{"compound": "gaseous SiBrI3", "system": "name: bromotriiodosilane", "method": "PBE0-D3(BJ)//ωB97X-D3(BJ)", "remark": "not checked against measurements", "first adiabatic ionization energy (cation relaxes to a rearranged structure) [eV]": 9.07, "E(neutral) − E(anion) with both at the neutral equilibrium geometry [eV]": 0.87, "AEA [eV]": 1.79, "vertical detachment energy (VDE) of the anion [eV]": 2.78}
{"compound": "amorphous phase of In-Ga-Zn-O with 2:1:2 cation stoichiometry", "system": "O atom (neighbours Ga at 1.83 Å (which has 4 O), Ga at 1.86 Å (5 O), Zn at 2.11 Å (5 O); 3.39 Å from the defect) at an O vacancy (charge 0; the missing O was bonded to 2 In and 2 Zn; nearest metals In at 2.0 Å, In at 2.2 Å, Zn at 2.6 Å, Zn at 3.1 Å and In at 3.7 Å)", "method": "r2SCAN with half a core hole", "remark": "such values missed their lab check; a learned potential made the glass; it may ionize in a larger cell", "O K-edge onset energy relative to that of the same atom in the defect-free cell [eV]": 0.42, "E_centroid(with defect) − E_centroid(without defect) for the same atom's O K-edge absorption [eV]": 0.21}
{"compound": "ligand-dissociation step Mo(cyclo[CCHCHCHCH])(CH2CHCH2)(CO)2* ⟶ Mo(CH2CHCH2)(CO)2* + cyclo[CCHCHCHCH]* at the Mo(110) surface", "method": "optB88-vdW//rev-vdW-DF2", "remark": "the same calculation in rev-vdW-DF2 missed its lab check", "Ea from the adsorbed reactant [eV]": 0.35}
{"compound": "the aqueous cleavage of the Si-O bond of Si(OH)2-O in the ring Si(OH)2O(SiH2O)3 (a cluster model of SiO2) by acid hydrolysis with H3O⁺", "system": "3 further explicit waters, etchant at 1 mol/L, associative path", "method": "ωB97M-V/SMD//B3LYP-D4", "remark": "this method missed its lab check; probably too high, as the hydronium must stay beside the bond", "reactant-complex free energy at 25 °C, referenced to the free reactants [kJ/mol]": 41.1, "Gibbs free energy of the first intermediate (adduct) relative to the separated reactants at 25 °C [kJ/mol]": 84.3, "free energy of intermediate 2 (an adduct) with respect to the isolated reactants at 25 °C [kJ/mol]": 87.2, "relative Gibbs energy of TS3 (Si-O scission and H transfer, 25 °C, separated reactants = 0) [kJ/mol]": 88.9, "free energy of the product complex with respect to the isolated reactants at 25 °C [kJ/mol]": 57.3}